compound, case, theory, remark, result
N on O's site with added H near the interface of amorphous Al2O3 on amorphous InGaZn4O7, 0.3 Å into the amorphous Al2O3 from interface 1, TASK, one site in one model; one charge is only metastable; the same calculation in HSE06 missed its lab check, 0/-1 CTL referenced to the VBM of amorphous InGaZn4O7 4.89 eV; 0/-2 CTL referenced to the VBM of amorphous InGaZn4O7 3.09 eV
an O vacancy with added NH near the interface of amorphous HfO2 on amorphous InGaZn4O7, 0.2 Å into the amorphous HfO2 from interface 1, r2SCAN, one site in one model; one charge is only metastable; the glass itself may hold the carrier; the passivant doesn't stay bonded at the defect; the defect moves or rebonds away from this site; a nearby site is lower; a lower state of another sort isn't counted; includes a wider rearrangement of the stack; an unsure charge correction; the same calculation in HSE06 missed its lab check, +6/+5 CTL referenced to the VBM of amorphous InGaZn4O7 -0.11 eV